Simulation summary

amorphous oxide with a metal composition of In:Ga:Zn = 4:2:3, Zn atom (bonded to 4 O at 1.89 to 2.13 Å), quenched structure 3, no defects by LAK on r2SCAN geometries (remark: such values missed their lab check; a learned potential made the glass) -> electric quadrupole interaction constant C_Q(⁶⁷Zn) 32.2 MHz
pair of neutral Be and Al atoms in vacuum, best candidate found for the electronic ground state by scalar-relativistic r2SCAN -> ε_HOMO(R = 1.2 Å) -5.08 eV, ε_HOMO(R = 1.3 Å) -5.16 eV, ε_HOMO(R = 1.4 Å) -5.27 eV, ε_HOMO(R = 1.5 Å) -5.19 eV, ε_HOMO(R = 1.6 Å) -4.95 eV, ε_HOMO(R = 1.8 Å) -4.62 eV
gaseous AlMe2Br, name: bromodimethylaluminium by ωB97M-V without VV10//ωB97X-D3(BJ) (remark: not checked against measurements) -> static electronic polarizability (αxx + αyy + αzz)/3 10.9 Å^3
N on O's site in amorphous In-Ga-Zn oxide (In:Ga:Zn = 1:2:1), charge +1, as N bonded to an O, with O bonded to Ga at 1.92 Å, In at 2.23 Å, Zn at 2.37 Å, and N bonded to Zn at 1.90 Å, Zn at 1.93 Å, Zn at 2.01 Å by r²SCAN (remark: a learned potential made the glass) -> O–N bond length 1.582 Å, highest harmonic vibrational frequency of the defect atoms (host fixed) 690 1/cm, QTAIM charge of that O atom -0.94 e, QTAIM charge of that N atom -0.87 e
gaseous pentamethoxotantalum (Ta(OMe)5), O atom (bonded to C and Ta; one of 5 alike), isolated, in vacuum by r2SCAN on r2SCAN+rVV10 geometries -> ground-state Bader charge of O -1.18 e, final-state partial charge on O from Bader analysis, including the charge of the core hole -0.68 e, spread of initial-state O 1s binding-energy shifts over like sites (maximum minus minimum) 0.36 eV
dissociation step H2(ad) → 2 H(ad) on tetragonal MoSi2(112) with Si termination and 9.7 × 10¹⁴ preadsorbed H atoms per cm², 1.24 nm² surface supercell by RPBE//rev-vdW-DF2 (remark: the barrier may be too high, as the path starts above the reactants' lowest state; the surface itself rearranges; the layer rearranges into a higher form than its reference, and a lower one may exist; DFT didn't follow the whole path) -> ETS − EIS, with the adsorbed reactant as initial state 1.56 eV, apparent activation energy relative to the gas-phase reactant 1.59 eV
F⁻-induced Si–N bond scission in Si(OH)3-NH2 (a cluster representing silicon nitride) in water, 4 additional explicit water molecules, 1 M etchant, associative mechanism by ωB97M-V/C-PCM//B3LYP-D4 (remark: this method missed its lab check; the change with temperature is unreliable; ωB97M-V's Si-N barriers are far below those from measured etch rates) -> log₁₀(k_TST/s⁻¹) per bond (80 °C, [etchant] = 1 M) 5.1
beta-Si3N4, Fe replacing Si (Fe_Si), q = -2, spin state 2S = 4 by r²SCAN -> Fe off-centering distance d_off 0.10 Å
T-phase (P42/nmc) HfO2 (001) film with 6 layers of metal ions and vacuum on both sides, indexed using lattice constants 3.6 × 3.6 × 5.2 Å, O-to-N exchange, 1 × (3 O out, 2 N in) per face per lateral cell of 25 Å² by r2SCAN+rVV10 (remark: not checked against measurements; the film left that phase as it relaxed, and what it became depends on the search; the k-mesh can miss a band edge) -> average ionization potential of the two surfaces 7.02 eV, mean of the top- and bottom-surface EAs 3.43 eV, computed bandgap (counting any surface states) 3.6 eV
reaction Ru(dmpd)2(g) + 3 CH3CH2OH(g) → Ru(s) + 3 CH3CHO(g) + 7 C2H4(g), dmpd: 2,4-dimethylpentadienyl by optB88-vdW//rev-vdW-DF2 (remark: this method missed its lab check, putting depositions too far uphill) -> electronic energy of reaction 4.78 eV, Gibbs free energy of reaction at 200 °C and 1 bar partial pressure of each gas -0.85 eV, Gibbs free energy of reaction at 300 °C and 1 bar partial pressure of each gas -1.88 eV, Gibbs free energy of reaction at 400 °C and 1 bar partial pressure of each gas -2.90 eV
bare wurtzite ZnO(10-10) surface, surface Zn atom (bonded to 3 O, and to Cl of the adsorbate; 0.1 Å below the adsorbate-free surface's top heavy atom) beside the adsorbed product of the step MoO2Cl2 → MoO2Cl* + Cl*, adsorbed at a surface density of 0.75 × 10¹⁴ per cm² by PBEsol ΔSCF on r2SCAN+rVV10 geometries (remark: its lab check passed, but had no case like this; its calibration, in a metal, may not carry over; the product may have lower forms) -> Zn 2p3/2 binding energy (referenced to the vacuum level of the adsorbate-free surface, calibrated to one measured line) 1026.30 eV
pair of neutral Ti and Se atoms in vacuum, lowest-energy spin-unrestricted solution found by scalar-relativistic r2SCAN -> twice the total spin projection (2S_z) at 2 Å 2
O2 molecule at an interstitial site in amorphous InGaZnO with an In:Ga:Zn ratio of 3:1:1, cavity-adjacent position occupied in the 0 charge state by spin-triplet O2, both O atoms uncoordinated by metal by HSE (remark: a learned potential made the glass; not checked against measurements, and a related check on crystals missed; one site in one model; includes a lasting rearrangement of the glass) -> effective electron–electron correlation energy U -0.04 eV
methylated amorphous SiO2 (a model of SiOCH), with 2.8 Si-CH3 and 1.4 OH per nm², reaction [C4H11O3Si]* + Ru(tmm)(CO)3 → [C4H11O3Si]Ru(tmm)(CO)2* + CO (Ru(tmm)(CO)3 = tricarbonyl(trimethylenemethane)ruthenium) at a full inhibitor layer of butyltrihydroxysilane (bound by Si(nBu)(OH)3 → SiC4H11O3* + H*; 2.8 per nm²), less one molecule per cell,, 1.45 nm² cell by r2SCAN+rVV10 (remark: not checked against measurements; one patch of a glass that a learned potential made; the slab may have a lower form) -> energy change of reaction from isolated reactants to adsorbed products 0.77 eV, reaction energy to the fully separated products, referenced to the separated reactants 0.89 eV
an isolated pair of neutral Xe and Hf atoms, lowest electronic state found, the interaction energy over the bare nuclei's repulsion by scalar-relativistic r2SCAN (remark: not checked against measurements; lacks spin-orbit coupling, which matters here) -> interatomic screening function at 1.2 Å separation 0.00296, interatomic screening function at 1.3 Å separation 0.00222, interatomic screening function at 1.4 Å separation 0.00166, interatomic screening function at 1.5 Å separation 0.00123, interatomic screening function at 1.6 Å separation 0.000920, interatomic screening function at 1.8 Å separation 0.000512
benzaldehyde adsorbed on diamond(100)-(2×1), with one H on each dimer atom, associative (non-dissociative) adsorption at 0.99 nm⁻² by r2SCAN+rVV10 -> E_def(surface) 0.00 eV, molecular deformation energy on adsorption 0.00 eV, adsorbate-surface interaction energy E_int at the adsorbed geometry -0.52 eV, non-local van der Waals contribution to the adsorption energy -0.40 eV